Calculated properties

r2SCAN predicts that Ca2OsSiI [R3m] has a formation enthalpy of -0.86 eV atom⁻¹.

r2SCAN gives PtSnTa₆ [#200] a formation enthalpy of -0.22 eV atom⁻¹.

an independent-particle absorption spectrum (r2SCAN, shifted to G0W0's gap) predicts that AgMoNbO₆ [#4] (gap: G0W0, wavelength: 589, thickness: 500) has a theoretical offset of the absorption edge above Eg of 0.11 eV, a n at 589 nm of 2.48 and a birefringence Δn at 589 nm of 0.166.

r2SCAN gives H₄Ti₃Zr [#69] (remark: the magnetic order is undecided) a largest atom-resolved magnetic moment of 0.13 Bohr magnetons, a magnetic polarization J of 0.01 T, an abs(P(EF)) of 4 % and a lowest energy among non-FM spin configurations, referenced to FM of 0.5 meV per magnetic atom.